With DFT (r2SCAN), we obtain for Y$_2$Co$_5$P$_2$ in P4/mmm, tetragonal a spin polarisation near the Fermi level of 11.07 % and a largest spin moment on one atom of 1.395 μB.